1. gaseous Ir(C2H4)(CO)⁺, singlet, cation of: carbonyl(ethylene)iridium: PBE0-D3(BJ)//ωB97X-D3(BJ) electronic energy difference (triplet minus singlet) 0.50 eV
2. solid Zr2(C8H14NO2)2(OiPr)6 (C8H14NO2 has SMILES COCCN=C(C)C=C(C)[O-]), molecular crystal in the P-1 structure, primitive cell of 1 formula unit: rev-vdW-DF2 mean r(Zr–O) 2.096 angstrom, mean r(Zr–N) 2.328 angstrom, mean bridged Zr-Zr distance 3.603 Å, shortest intermolecular C···H distance 2.70 angstrom, shortest nonbonded H...H distance between molecules 2.22 angstrom, shortest intermolecular O···H distance 2.61 angstrom
3. oxidative addition RhCl(CO)(g) + NH3(g) → RhH(NH2)Cl(CO)(g): ωB97X-D3(BJ) entropy change from separated reactants to the triplet-path TS at 298 K and 1 bar -117.7 J/(mol K), ZPE term in the triplet-channel enthalpy barrier referenced to infinitely separated reactants -8.9 kJ/mol
4. gas-phase dissociation AsH2(SiMe3) → AsH(SiMe3) + H: B2GP-PLYP-D3(BJ)//ωB97X-D3(BJ) (remark: not checked against measurements) bond dissociation energy D_0 3.03 eV
5. gas-phase ion-pair formation e⁻ + BCl2(dmp) → BCl(dmp)⁺ + Cl⁻ + e⁻, dmp: 3-dimethylaminopropyl: r²SCAN-D4//ωB97X-D3(BJ) (remark: not checked against measurements) thermodynamic energy threshold E_thr at 0 K 6.05 eV
6. polar orthorhombic (Pca21) ZrO2 with Gd on 3.12% of the cation sites and Nb on 3.12% of the cation sites, stress-free, one quasi-random Zr30GdNbO64 cell, lowest unconstrained path found for polarization reversal in 32 formula units: r²SCAN+rVV10 (remark: not checked against measurements) energy barrier for polarization reversal 31.7 meV per formula unit
7. C54 TiSi2 in Fddd, V migration by the vacancy mechanism, path: the lowest for long-range travel along one line, on Ti's site, paired with a vacancy of Ti: PBEsol (remark: a rival form or path lies close; not checked against measurements) migration volume (positive if pressure raises the barrier) 9.9 Å^3, ∂Em/∂ε_biax in the (001) plane, tensile strain positive -150 meV/%, dE_m/dε (uniaxial stress ∥ [100], tensile ε > 0) -63 meV/%
8. gaseous WO2H, name: hydridodioxotungsten: ωB97M-V//ωB97X-D3(BJ) (remark: not checked against measurements) vertical ionization potential 9.58 eV, ionization energy (adiabatic) 9.09 eV